Simulation summary

1. BeGaAlSe4 (space group I-4), +0.8% biaxial strain in the (001) plane: B3LYP+SOC (remark: without LO-TO splitting) highest Γ-point phonon frequency 460 cm^-1
2. InPbCsCl₆ (space group P312), -1.6% uniaxial strain along [11-20]: HSE06 (remark: without LO-TO splitting) highest Γ-point phonon frequency 262 cm^-1
3. BaZrF6 (space group Cmme), +1.5% biaxial strain in the (001) plane: PET-OMat-S (machine-learned potential) (remark: without LO-TO splitting) highest Γ-point phonon frequency 533 cm^-1
4. Mg2SeTe (space group P4/mmm): r²SCAN (remark: without LO-TO splitting) highest Γ-point phonon frequency 242 cm^-1